First-principles data

Crystal	Symmetry	Case	Method	Remark	Result
Fe3Co5	P4/mmm	-	r²SCAN	-	mass density 8.49 g/cm3; decomposition energy (negative if stable) 17 meV atom⁻¹; crystal binding energy relative to isolated atoms 4.85 eV/atom; density of states at the Fermi level 0.76 per eV per atom
Bi3O2SeSCl	I4mm	-	r²SCAN	-	formation energy -0.78 eV/atom
Zn7Fe22O40	P1	-	r2SCAN+U	-	average volume per atom 10.9 Å3/atom
MgFe4O5	P-1	-	r2SCAN+U	-	formation energy -1.74 eV/atom
LiNiPd2 (110) surface	P4/mmm	-	GGA-PBEsol	-	WF 4.22 eV
Rh2FeAl	P4/mmm	-	r²SCAN	-	average volume per atom 13.3 Å3/atom
Th3P4-type Th3As4 (411) surface	-	-	r2SCAN+rVV10	may be polar	surface formation energy 1.48 J m⁻²
Nb3TcO10	I4/mmm	double counting: following, bands: pbesol, kelvin: 600	PBEsol+DMFT at 600 K, paramagnetic	-	charge gap of the paramagnetic DMFT solution 0.0 eV; m*/m_DFT from DMFT 1.60; DMFT Sommerfeld coefficient per mole of formula units 30.0 mJ/(mol K²); largest long-lived local moment along one axis in paramagnetic DMFT 0.54 μ_B; highest DMFT-calculated instantaneous local moment along the quantization axis 1.77 μ_B
CaSc2GaZrN5	P3m1	-	HSE	-	computed minimum direct band gap 2.47 eV; computed band gap including spin-orbit coupling 1.83 eV
Tm3ScV4Ge4	P4mm	-	r²SCAN	-	mass density 7.55 g/cm3; decomposition energy (negative if stable) 4 meV atom⁻¹; density of states at the Fermi level 0.34 per eV per atom
YFeN2	Pnma	-	r²SCAN	-	mass density 5.89 g/cm3; crystal binding energy relative to isolated atoms 5.64 eV/atom
MnFe2Pd	I-4m2	-	r²SCAN	-	average volume per atom 13.4 Å3/atom
LiZn2ScS4	R-3m	-	r²SCAN	-	K0 63 GPa
TaFeRuSi	F-43m	-	r²SCAN	-	K0 240 GPa
Cu3NiO6	C2	-	r2SCAN+U	-	net magnetization 0.00 μB per atom
Y4RuCd (111) surface	F-43m	-	r²SCAN	-	surface formation energy 1.05 J m⁻²
Cr5B2	I4/mcm	-	r²SCAN	-	largest site-resolved magnetic moment 1.92 μ_B; Js 0.00 T; Fermi-level spin polarization magnitude 0.00 %; energy gain of the FM state over the most stable alternative spin configuration -82 meV per magnetic atom
Ni2TiSiO6	P-1	-	r2SCAN+U	-	formation energy -2.40 eV/atom
Cu3NiO4	P4/mmm	-	r2SCAN+U	-	formation energy -0.81 eV/atom
FeV2S4	C2/m	-	r²SCAN	-	mass density 4.08 g/cm3; decomposition energy (negative if stable) 27 meV atom⁻¹; crystal binding energy relative to isolated atoms 4.70 eV/atom; density of states at the Fermi level 0.11 per eV per atom
BaNi2SiO6	P2_1/m	-	r2SCAN+U	-	computed band gap Eg 0.78 eV
Tm2FeC4	Ibam	-	r²SCAN	-	modulus of rigidity (G) 75 GPa; Young's modulus (Y) 195 GPa
SrMn3O4	Pmmm	-	r2SCAN+U	-	net magnetization 0.00 μB per atom
NaTi2Ge2NOF18	P-1	-	r²SCAN	-	net magnetization 0.00 μB per atom
TiMnAuP	P4/nmm	-	r2SCAN+rVV10	the magnetic order is undecided	net magnetization 0.15 μB per atom
Ba2V3CrAs4	P4_2/mcm	-	r²SCAN	the magnetic order is undecided	largest site-resolved magnetic moment 3.13 μ_B; Js 0.00 T; Fermi-level spin polarization magnitude 0.00 %
Ba2SmMgN3	P2_1	-	r²SCAN	4f moments left out	net magnetization 0.00 μB per atom
Ti3Nb2Mn5	P-3m1	-	r²SCAN	-	formation energy -0.04 eV/atom
BaSr2MoSe6	P1	-	r²SCAN	-	formation energy -1.58 eV/atom
LiMg8Mn2ScV3O15	Cm	-	r2SCAN+U	-	formation energy -2.74 eV/atom
V6SiB	Pmc21	-	r²SCAN	-	K0 206 GPa
Ge3MoN4	C2	-	r²SCAN	-	mass density 5.68 g/cm3; decomposition energy (negative if stable) 35 meV atom⁻¹; crystal binding energy relative to isolated atoms 4.78 eV/atom; density of states at the Fermi level 0.05 per eV per atom